First-principles data

Compound; Case; Method; Remark; Result
layered hexagonal AlN doped with 8.33 cat% Y, held flat; wz (0001) in-plane lattice, ε∥ = 0%, 1 SQS, Al44Y4N48; HSE06 on r2SCAN+rVV10 geometries; not checked against measurements; energy above the wurtzite film 401.5 meV per formula unit
fluorinated m-HfO2(-111) with 18.3 F/nm²; "ligand transfer F* + AlCl(CH3)2 → Cl* + AlF(CH3)2, which hands Cl to a top Hf atom (originally bonded to 5 F and 3 O; already with 1 Cl in place of as many F), 1.31 nm² surface cell"; ωB97M-V//r2SCAN+rVV10; "not checked against measurements; the ligand ends on another atom; the starting surface has a lower form; the surface is metastable, as it has a lower form"; reaction energy from the most stable bound state found to the separated products 2.03 eV
the aqueous cleavage of the Si-N bond of Si(NHSiH3)F2-NHSiH3 (a cluster model of silicon nitride) by HF2⁻ with NH4⁺; 3 further explicit waters, etchant at 1 mol/L, its parts already together, associative path; LC-ωPBE-D3(BJ)/SMD//B3LYP-D4; this method missed its lab check; "relative Gibbs energy of the pre-reactive complex (25 °C, separated reactants as zero) 25.5 kJ mol⁻¹; free energy of the Si–F bond-forming transition state TS1 relative to the isolated reactants at 25 °C 37.8 kJ mol⁻¹; free energy of intermediate 1 (adduct) at 25 °C with respect to the separated reactants 2.4 kJ mol⁻¹; relative Gibbs energy of TS2 (2 H transfers, 25 °C, separated reactants = 0) 19.0 kJ mol⁻¹; ΔG of the second intermediate vs. separated reactants (adduct, 25 °C) -0.6 kJ mol⁻¹; G_rel of the 3rd TS (Si-F bond-forming step, T = 25 °C, zero at separated reactants) 17.6 kJ mol⁻¹"
GaN; F replacing N complexed with As replacing N (FN–AsN), charge +1, spin 1/2, about C1 symmetry, nucleus: Ga with 4 N at 1.94 to 1.96 Å, 3.15 Å from the atom with the most spin; PBEsol on HSE06 geometries; "this charge is never the stable one; the isotropic part lacks core polarization"; "⁶⁹Ga isotropic hyperfine coupling 53.3 MHz; dipolar hyperfine coupling T(⁶⁹Ga) (A∥ = A_iso + 2T) 3.13 MHz"
a-InZnO (In:Zn = 1:5); "O atom (bonded to 2 In and 3 Zn; 3.82 Å from the defect) at an O vacancy with one H 2.7 Å away (charge -1; as H on metal; the missing O was bonded to 4 Zn; the metals nearest to the vacant site are Zn at 1.6 Å, Zn at 1.7 Å, Zn at 1.7 Å, Zn at 2.8 Å and Zn at 3.1 Å)"; r2SCAN; "such values missed their lab check; a learned potential made the glass; metals trap two of the electrons, and in HSE06 such forms are almost never as stable as charge +1"; "¹⁷O quadrupole coupling constant (C_Q) -1.26 MHz; EFG asymmetry parameter η 0.25"
amorphous Si4O5N2; reaction Si-N + H2 → Si-H + H-N of one molecule with one Si-N bond, at one 1.84 Å bond picked for a low transition state and for a low product, with the attacked Si bonded to 3 O and 1 N, and the leaving N to 3 Si at angles of 110° and 142° to the bond; PBE0-D3(BJ) on r2SCAN+rVV10 geometries; "the same calculation in r2SCAN+rVV10 missed its lab check on reaction energies; a learned potential made the glass"; overall reaction energy from the free gas molecule and guest-free glass to the product (negative if downhill) -1.71 eV
interstitial H close to the interface of HfO2 on the In-terminated (001) surface of InAs; 6.2 Å into the InAs from interface 1, the upper cation-terminated (001) face of InAs against HfO2, bonded to 1 As at charge +1, bonded to 1 In at charge -1; HSE06; one site in one model; "net spin polarization N↑ − N↓ in charge state +1 0.00 μ_B; distance from the H atom to its nearest bonded neighbor, As, in the +1 charge state 1.536 Å; IAO charge of the H atom, charge state +1 -0.04 e"
the gas-phase ligand exchange GeCl4 + SiF4 → GeCl3F + SiClF3; -; PBE0-D3(BJ)//ωB97X-D3(BJ); not checked against measurements; 298 K reaction enthalpy 59.3 kJ mol⁻¹